First-principles data

With B3LYP-D4/C-PCM, we obtain for the first transition state in the aqueous oxidation of the Si-P bond of SiH2(OH)-PH2 (a cluster model of phosphorus-doped silicon) by H2O2 with NH3 (3 further explicit waters, etchant at 1 mol/L, its parts already together, multistep oxidation; at this point: Si-O forms) a Si-P distance (bond to the leaving group) of 2.271 Å, a magnitude of the imaginary frequency of 75 cm-1, a Si-O distance (forming bond) of 2.392 Å and an angle between the forming bond and the bond to the leaving group of 79 degrees.